Computed values

reaction Ru(C6H6)(tmm)(g) + 17/6 chd(g) → Ru(s) + 23/6 C6H6(g) + 2 C2H4(g) + 11/6 H2(g), chd: 1,3-cyclohexadiene, tmm: trimethylenemethane | CCSD(T) with measured sublimation enthalpies | 298 K reaction enthalpy -1.61 eV
the reaction Mo(PF3)6(g) + 9 CH3OH(g) → Mo(s) + 9 CO(g) + 6 PH3(g) + 18 HF(g) | ωB97M-V with measured sublimation enthalpies (remark: this method missed its lab check) | 298 K reaction enthalpy 20.56 eV